Calculated properties

1. Mg4CdS5 (Cm), neutral S vacancy (site 3 of 5), 30-atom cell, from the pure elements: DFT-PBE formation energy 4.30 eV
2. Na2ClBr (R-3m), (11-20) surface, 4.0 Å film: DFT (LDA) electron affinity 2.37 eV
3. Al4AsP3 (#215): RPBE (remark: doubtful: it includes the strain energy of another functional's geometry) energy of mixing from AlP and AlAs in the F-43m structure 6.939 meV/atom
4. GaAlP2(11-20) slab (#160), 5.8 Å film: HSE06@PBE electron affinity 4.89 eV